DFT results

When rs-MgO ((111) film at +2% biaxial strain, space group R-3m) is calculated with r²SCAN+rVV10 (remark: not checked against measurements), the average length of the bonds to magnesium is 2.117 Å, the min. Mg bond length is 2.117 Å, the effective number of nearest neighbors around Mg is 6, the largest magnesium shift from the ideal position is 0.00 Å and the largest oxygen shift from the ideal position is 0.00 Å. We ran r²SCAN+rVV10 on MgO:Be (rock salt, 2 Be_Mg in 16 f.u.) (lowest arrangement found, stress-free, space group Cc) (remark: not checked against measurements) and found that its average length of the bonds to magnesium is 2.084 Å, its min. Mg bond length is 1.977 Å, its effective number of nearest neighbors around Mg is 5.9, its largest magnesium shift from the ideal position is 0.13 Å, its average length of the bonds to beryllium is 1.623 Å and its min. Be bond length is 1.580 Å. When wurtzite MgS, 180° domain wall, (314̄0) wall plane (an IDB* with a kink every 3½ cells, whose step moves those kinks, at -3% biaxial strain across the polar axis) is calculated with r²SCAN+rVV10, the average magnesium bond length within a domain is 2.419 Å, the mean bond distance around Mg atoms at the domain wall is 2.412 Å and the average Mg bond length at the saddle point of domain-wall motion is 2.409 Å. When a periodic (001) heterostructure of alternating B1-phase MgO and CaO layers (2 and 2 cation planes in turn, stress-free, space group P4/nmm) is calculated with r²SCAN+rVV10 (remark: not checked against measurements), the average length of the bonds to magnesium is 2.183 Å, the min. Mg bond length is 2.006 Å, the effective number of nearest neighbors around Mg is 5.5, the largest magnesium shift from the ideal position is 0.09 Å, the average length of the bonds to calcium is 2.298 Å and the min. Ca bond length is 2.252 Å. When anatase TiO₂ with 1 Ti replaced by Mg plus 1 Mg interstitial per 16 f.u. (lowest arrangement found, stress-free, space group Pmm2) is calculated with r²SCAN+rVV10 (remark: not checked against measurements), the average length of the bonds to magnesium is 1.998 Å, the effective number of nearest neighbors around Mg is 5.2, the average length of the bonds to titanium is 1.946 Å and the effective number of nearest neighbors around Ti is 5.8. When wurtzite MgO with 8 Be for Mg in 16 formula units (one quasi-random cell, stress-free, space group P1) is calculated with r²SCAN+rVV10 (remark: not checked against measurements; the wurtzite cell's phonons weren't tested), the average length of the bonds to magnesium is 1.959 Å, the effective number of nearest neighbors around Mg is 4.2, the average length of the bonds to beryllium is 1.653 Å and the effective number of nearest neighbors around Be is 3.7. When a periodic (001) heterostructure of alternating B1-phase MgO and BeO layers (2 and 2 cation planes in turn, stress-free, space group P4/nmm) is calculated with r²SCAN+rVV10 (remark: not checked against measurements; the rock-salt cell is probably only metastable; the structure is a saddle, not a minimum), the average length of the bonds to magnesium is 2.020 Å, the min. Mg bond length is 1.935 Å, the effective number of nearest neighbors around Mg is 5.8, the largest magnesium shift from the ideal position is 0.10 Å, the average length of the bonds to beryllium is 1.824 Å and the min. Be bond length is 1.605 Å.